Crystal, Symmetry, System, Method, Result
TiGaSb, Fdd2, +2.4% biaxial strain in the (010) plane, MACE-MPA-0 (machine-learned potential), volume per atom 19 Å³ per atom
Hf3Ta2NbC6, "C2/m, #12", -1% biaxial strain in the (001) plane, PBE, electronic density of states near the Fermi level (within about 0.4 eV) 0.279 states/eV per atom; energy difference ΔE with respect to the unstrained lattice 4.371 meV per atom; average in-plane stress (σxx + σyy)/2 (tensile > 0) -5.940 GPa